Simulation summary

At the PBEsol ΔSCF on r2SCAN+rVV10 geometries level, a surface Hf atom (bonded to 6 O, and to O of the adsorbate; 3.3 Å below the adsorbate-free surface's top heavy atom) beside intact adsorbed Co(CO)3(NO) on HfO<sub>2</sub> (amorphous, 6.7 surface OH per nm²) (areal coverage of 0.84 per square nanometer) (remark: its lab check passed, but had no case like this; one small patch, and a learned potential made the glass; its calibration, in a metal, may not carry over; less sure, as electrons probably drifted into a level that the hole pulls down; less sure for a transition metal in a compound) shows a core-level Hf 4f7/2 binding energy (from the vacuum level of the adsorbate-free surface, calibrated to one measured line) of 20.53 eV.